First-principles data

ScHfGe$_{4}$ in No. 38, (100) slab / r2SCAN / surface energy per unit area 1.27 J m-2
CoAl6Sn2 in P-62m / PBEsol / shear elastic modulus 27 GPa / tensile modulus 74 GPa
MgB$_{9}$N in No. 166, $\mathrm{Fe_{B}}$ / the study of a defect (r2SCAN, along one configuration coordinate) / defect emission linewidth (FWHM) at room temperature 0.43 eV / Huang–Rhys parameter S of the defect center 5.0
beta1-NiZn in No. 123 / r2SCAN / average vacancy-set energy 1.26 eV
ZnGaAlTe4 in I-4, (102) surface / r2SCAN / surface energy per unit area 0.42 J m-2
Mn$_{3}$Fe in No. 1 / r2SCAN (remark: the magnetic order is undecided) / net magnetic moment μ 0.18 Bohr magnetons per atom
SrLa$_{2}$Sc$_{2}$O$_{7}$ in No. 139 / an estimate of Ce³⁺'s light (r2SCAN+U ΔSCF and a learned potential's force constants) / estimated ΔE$_{Stokes}$(Ce³⁺) 0.71 eV / estimated spectral width of each of the two luminescence bands of trivalent cerium at room temperature 339 meV
W2CuAl5 in P-4m2 / PBEsol / incompressibility 164 GPa